Computed values

1. TeSe$_2$ [P$\bar{3}$m1, trigonal]: r²SCAN+rVV10 density of states effective mass for electrons 0.086 m0, CB effective density of states at 300 K 6.4e+17 cm⁻³, energy separation to the next conduction band 0.77 eV, m$_h$* 0.34 m0, density-of-states mass m$_d$* for holes 1.3 m0, effective density of states for holes at T = 300 K 3.5e+19 cm⁻³
2. ScMnB4 [Pbam]: r2SCAN meta-GGA PDOS(E$_F$) of scandium 3d orbitals per eV per atom of Sc 0.31, PDOS(E$_F$) of manganese 3d orbitals per eV per atom of Mn 0.75, PDOS(E$_F$) of boron 2p orbitals per eV per atom of B 0.099
3. Y$_4$Ni$_3$Ru [P4/mmm, tetragonal]: r2SCAN meta-GGA (remark: metallic, and in good metals electrons carry most of the heat) carrier thermal conductivity at 300 K according to the Wiedemann–Franz law 68 W m⁻¹ K⁻¹, Pugh's ratio B/G 2.19, longitudinal sound velocity 4.75 km s⁻¹, shear wave velocity 2.53 km s⁻¹, average elastic wave velocity v$_m$ 2.83 km s⁻¹, θ$_D$ 314 K, minimum phonon thermal conductivity 0.76 W m⁻¹ K⁻¹
4. Sc$_5$Mg$_2$Ni$_2$Rh [P4/mbm, tetragonal]: r2SCAN meta-GGA bulk modulus B$_0$ 85 GPa
5. yttrium fluoride [P6$_3$cm, hexagonal]: r²SCAN shifted to the HSE06 gap direct optical absorption onset E$_{onset}$ at 1 μm⁻¹ 10.21 eV, calculated blueshift of the absorption onset from the bandgap 0.13 eV, direct optical absorption onset E$_{onset}$ at 10 μm⁻¹ 10.47 eV, absorption coefficient at 589 nm from direct transitions 0.00 per μm, maximum theoretical PV efficiency for a 0.5-micrometer-thick absorber (direct absorption only) 0.0 %
6. L12 MgAg$_3$ [Pm$\bar{3}$m, cubic]: r2SCAN meta-GGA (remark: metallic, and in good metals electrons carry most of the heat) carrier thermal conductivity at 300 K according to the Wiedemann–Franz law 240 W m⁻¹ K⁻¹, Pugh's ratio B/G 3.60, longitudinal sound velocity 3.82 km s⁻¹, shear wave velocity 1.72 km s⁻¹, average elastic wave velocity v$_m$ 1.94 km s⁻¹, θ$_D$ 222 K, minimum phonon thermal conductivity 0.60 W m⁻¹ K⁻¹
7. Y$_3$Pd$_2$Cu [P2$_1$/m, monoclinic]: r2SCAN meta-GGA E$_f$ -0.70 eV/atom
8. Nd$_5$Ir$_2$ [C2/c, monoclinic]: r2SCAN meta-GGA average Bader volume per Nd atom 26.2 Å3, average Bader volume per Ir atom 35.7 Å3
9. Cu$_2$PS$_4$ [I$\bar{4}$2m, tetragonal]: r2SCAN meta-GGA Im ε$_{inter}$ at ħω = 3 eV 1.0, Im ε$_{inter}$ at ħω = 5 eV 6.6
10. La$_2$HfN$_2$Se$_2$ [I4/mmm, tetragonal]: r2SCAN meta-GGA calculated E$_g$ (direct) 1.19 eV, calculated E$_g$ (with SOC) 1.04 eV
11. PrH$_2$Br [R$\bar{3}$m, rhombohedral]: r²SCAN+rVV10 shortest Pr–H bond length 2.30 Å, shortest Pr–Br bond length 3.03 Å
12. Mn$_5$W(PO$_4$)$_6$ [P1, triclinic]: r²SCAN+U calculated logarithmic volume derivative of the minimum direct bandgap -1.13 eV, relative change in magnetic moment per unit volumetric strain, (dM/M)/(dV/V) 0.09, bulk modulus (K) 96.0 GPa